compound & symmetry & functional & result \\
\hline
Al1 Ba2 F1 O9 Si1 Sr4 & I$\bar{4}$ & DFT-r2SCAN & B$_{0}$ 96 GPa \\
Bi7 N8 O32 Ru1 & P2 & r2SCAN+rVV10 & mass per unit volume 6.30 g cm⁻³; cohesive energy E$_{c}$ 3.95 eV atom⁻¹ \\
N10 Na2 Zr7 & C2/m & DFT-r2SCAN & volume 13 Å3/atom \\
Al1 H1 N4 Th1 Y2 & I4/mcm & DFT-HSE06 & computed E$_{gap}$ 3.1 eV \\